Formula  Symmetry  System  Theory  Remark  Result
WGeSi  No. 38  -  DFT-PBE  -  density of states within about 0.4 eV of the Fermi level 0.204 states/eV per atom
TiMoS2Te2  No. 187  Br(S), 1 in 8  rev-vdW-DF2  doubtful  density of states within about 0.4 eV of the Fermi level 0.727 states/eV per atom
HfSiTe  No. 129  Zr(Hf), 12.5% Zr  optB88-vdW  -  density of states within about 0.4 eV of the Fermi level 0.223 states/eV per atom
TiSSe  No. 156  -  PBE+D3(BJ)  -  density of states within about 0.4 eV of the Fermi level 0.275 states/eV per atom
PtPBr  No. 156  -  rev-vdW-DF2  -  density of states within about 0.4 eV of the Fermi level 0.175 states/eV per atom
ZrTi2N3  No. 164  -  r²SCAN+rVV10  -  density of states within about 0.4 eV of the Fermi level 0.379 states/eV per atom
Hf6CN3  No. 6  -  RPBE  -  density of states within about 0.4 eV of the Fermi level 0.430 states/eV per atom
SnGe  P3m1  neutral Sn vacancy (next to 4 Ge), 32-atom cell  DFT-PBE  -  density of states within about 0.4 eV of the Fermi level 0.285 states/eV per atom
CoPtNi  No. 156  Cu(Ni), 25% Cu  AM05  -  density of states within about 0.4 eV of the Fermi level 1.100 states/eV per atom; spin polarisation near the Fermi level -66.93 %; net spin moment of the cell 10.26 μB; largest spin moment on one atom 1.903 μB
B2 FeAl  -  Sn(Al), 1 in 16  DFT-PBEsol  -  density of states within about 0.4 eV of the Fermi level 1.081 states/eV per atom; spin polarisation near the Fermi level -59.42 %; net spin moment of the cell 10.11 μB; largest spin moment on one atom 0.868 μB
CrTaS4  No. 187  Mn(Cr), 1 in 4  rev-vdW-DF2  -  density of states within about 0.4 eV of the Fermi level 0.509 states/eV per atom; spin polarisation near the Fermi level 10.99 %; net spin moment of the cell 1.018 μB; largest spin moment on one atom 1.273 μB
TiVC2  No. 166  neutral Vac(C), 28-atom cell  DFT-r2SCAN  -  density of states within about 0.4 eV of the Fermi level 0.359 states/eV per atom
Pt3Ga7  No. 229  -  DFT-r2SCAN  -  density of states within about 0.4 eV of the Fermi level 0.221 states/eV per atom
TaWN2  No. 25  -  DFT-PBEsol  -  density of states within about 0.4 eV of the Fermi level 0.382 states/eV per atom
Nb5VN6  No. 174  -  DFT-PBEsol  -  density of states within about 0.4 eV of the Fermi level 0.234 states/eV per atom
Mo3CP2  No. 155  S(C), 1 in 4  DFT-PBE  -  density of states within about 0.4 eV of the Fermi level 0.438 states/eV per atom